Compound, Space group, Method, Result
Ba2ZnGeN, P21/m, r2SCAN+rVV10, absolute value of eQV_zz/h at the germanium nucleus 58.3 MHz; highest NQR transition frequency for Ge 9.19 MHz; electric field gradient V_zz at N 1.68 ×10²¹ V/m²; EFG asymmetry (N) 0.16; absolute value of eQV_zz/h at the nitrogen nucleus 0.830 MHz; highest NQR transition frequency for N 0.655 MHz
SrCuGaGe2, I-4m2, DFT-r2SCAN, absolute value of eQV_zz/h at the copper nucleus 11.0 MHz; highest NQR transition frequency for Cu 5.49 MHz; electric field gradient V_zz at Ga -5.01 ×10²¹ V/m²; EFG asymmetry (Ga) 0.00; absolute value of eQV_zz/h at the gallium nucleus 20.7 MHz; highest NQR transition frequency for Ga 10.4 MHz
Sr2IrSbN, P4/mmm, r2SCAN+rVV10, absolute value of eQV_zz/h at the antimony nucleus 483 MHz; highest NQR transition frequency for Sb 145 MHz; electric field gradient V_zz at N -6.09 ×10²¹ V/m²; EFG asymmetry (N) 0.00; absolute value of eQV_zz/h at the nitrogen nucleus 3.01 MHz; highest NQR transition frequency for N 2.26 MHz
SrCaGa4O8, Imm2, DFT-r2SCAN, absolute value of eQV_zz/h at the calcium nucleus 2.77 MHz; highest NQR transition frequency for Ca 0.570 MHz; electric field gradient V_zz at Ga 2.63 ×10²¹ V/m²; EFG asymmetry (Ga) 0.93; absolute value of eQV_zz/h at the gallium nucleus 10.9 MHz; highest NQR transition frequency for Ga 6.17 MHz
K3La3ZrSe8, R-3m, r2SCAN+rVV10, absolute value of eQV_zz/h at the lanthanum nucleus 30.8 MHz; highest NQR transition frequency for La 6.60 MHz; electric field gradient V_zz at Zr 0.36 ×10²¹ V/m²; EFG asymmetry (Zr) 0.00; absolute value of eQV_zz/h at the zirconium nucleus 1.51 MHz; highest NQR transition frequency for Zr 0.454 MHz
CaNiIrGe2, I-4m2, DFT-r2SCAN, absolute value of eQV_zz/h at the nickel nucleus 9.89 MHz; highest NQR transition frequency for Ni 4.95 MHz; electric field gradient V_zz at Ge -5.64 ×10²¹ V/m²; EFG asymmetry (Ge) 0.67; absolute value of eQV_zz/h at the germanium nucleus 26.7 MHz; highest NQR transition frequency for Ge 4.29 MHz
HfPd5Al, P4/mmm, DFT-r2SCAN, absolute value of eQV_zz/h at the aluminum nucleus 1.06 MHz; highest NQR transition frequency for Al 0.319 MHz
Y6NiRu, Pmc21, DFT-r2SCAN, absolute value of eQV_zz/h at the ruthenium nucleus 71.7 MHz; highest NQR transition frequency for Ru 20.2 MHz